Simulation summary

tetragonal CsN₃, no spin / r²SCAN / theoretical density: 3.33 g cm⁻³ / crystal binding energy relative to isolated atoms: 3.95 eV atom⁻¹ [measured: CsN3 (I4/mcm): density = 3.5 g/cm³ (approximate)]
ScZnCH (space group R-3m) / r²SCAN / theoretical density: 4.72 g cm⁻³ / E_compound − E_competing phases: 159 meV atom⁻¹ / crystal binding energy relative to isolated atoms: 4.18 eV atom⁻¹ / Fermi-level density of states: 0.08 per eV per atom